Computed values

* rhombohedral Mg4InSb (R-3m), Ge incorporated on the Sb sublattice, 1/4 substitution: rSCAN density of states N(E) averaged over approximately EF ± 0.4 eV 0.181 states/eV per atom
* hexagonal ZnTe (P6_3mc), (11-20)-oriented surface, 6.5 Å slab: WC (remark: doubtful: it includes the strain energy of another functional's geometry) surface energy γ 0.30 J/m² [measured: ZnTe (F-43m): surface energy 0.56 J/m² ((110) face, fracture energy, fracture experiments)]